Be2Zn3CdS4Te2 (P1, No. 1) / r²SCAN+SOC / energy of formation: -0.79 eV per atom
Cd2HgZnS4 (P3m1, No. 156) / GGA-PBEsol / energy of formation: -0.55 eV per atom
MgCd3HgO5 (P1, No. 1) / r²SCAN+rVV10 / energy of formation: -1.33 eV per atom
Ti2WPd (P4/mmm, No. 123) / LDA / energy of formation: -0.40 eV per atom
Sr2AuO2Br (R-3m) / BLYP / energy of formation: -2.21 eV per atom
Nb2ZrC3 (Immm) / r²SCAN+SOC / energy of formation: -0.82 eV per atom
LaScPd2Ga2 (P-3m1) / GGA-PBEsol / energy of formation: -0.86 eV per atom
MgLu3O (Pm-3m, No. 221) / MACE-MPA-0 (machine-learned potential) / energy of formation: -1.25 eV per atom
Cs2HgI (Cmcm, No. 63) / PET-OMat-S (machine-learned potential) / energy of formation: -0.94 eV per atom
GaAlNAs (R3m) / PET-OMAD-S (machine-learned potential) / energy of formation: -0.32 eV per atom
Ni3Au2Bi (P-6m2, No. 187) / revTPSS (remark: doubtful: it includes the strain energy of another functional's geometry) / energy of formation: 0.15 eV per atom
Ge3S3Se2Te (P3m1, No. 156) / LDA (remark: doubtful: it includes the strain energy of another functional's geometry) / energy of formation: -0.16 eV per atom
Sc3Y2GaN6 (P-6m2) / GGA-PBEsol / energy of formation: -1.49 eV per atom
Sr3Cu2Mg2P4 (P-3m1, No. 164) / OFR2 / energy of formation: -0.96 eV per atom
Pb4MgS5 (R-3m) / HSE / energy of formation: -0.73 eV per atom
Au3Ni2In (P-6m2, No. 187) / GGA-PBEsol / energy of formation: 0.11 eV per atom
Ti2Al (P-62m, No. 189) / r²SCAN / energy of formation: -0.28 eV per atom
V2Cu3Pd3 (C222) / GGA-PBEsol (remark: not the ground state) / energy of formation: -0.11 eV per atom
ScZrTi2As2 (I4mm, No. 107) / r²SCAN / energy of formation: -1.12 eV per atom
In4Sb2S3 (P-3m1) / r²SCAN+D3(BJ) / energy of formation: -0.38 eV per atom
MgAl2HfO6 (R3) / RPA@r²SCAN / energy of formation: -3.38 eV per atom
LiTaF6 (Fm-3m, No. 225) / r²SCAN+D3(BJ)-ATM / energy of formation: -3.48 eV per atom
AgSn4 (Ccce, No. 68) / r²SCAN / energy of formation: 0.15 eV per atom
Co2PtAl3 (P4/mmm, No. 123) / HSE / energy of formation: -0.65 eV per atom
Mo2RuAl (P4mm, No. 99) / TM (remark: doubtful: it includes the strain energy of another functional's geometry) / energy of formation: -0.13 eV per atom
Na2MgCl4 (Cmmm, No. 65) / LAK / energy of formation: -2.19 eV per atom
Cs3FBr2 (P-3m1) / HSE / energy of formation: -2.18 eV per atom
Sc3N2 (R-3m, No. 166) / RPA@r²SCAN / energy of formation: -1.62 eV per atom
PtGaSi (F-43m, No. 216) / r²SCAN / energy of formation: -0.54 eV per atom
B3PAsSb (P3m1, No. 156) / MACE-MPA-0 (machine-learned potential) / energy of formation: 0.11 eV per atom
TlIn4Br5 (Immm, No. 71) / GGA-PBEsol / energy of formation: -0.72 eV per atom
Ni2CuSi (I4/mmm, No. 139) / SCAN (remark: doubtful: it includes the strain energy of another functional's geometry) / energy of formation: -0.36 eV per atom